With r2SCAN, we obtain for Sr2Pb2HoCu3O8 [P4/mmm] (remark: 4f moments left out) a maximum magnetic moment on an individual atom of 0.50 μB, a magnetic polarization J of 0.00 T and an energy advantage of parallel spin alignment over the best alternative arrangement of -68 meV per magnetic atom.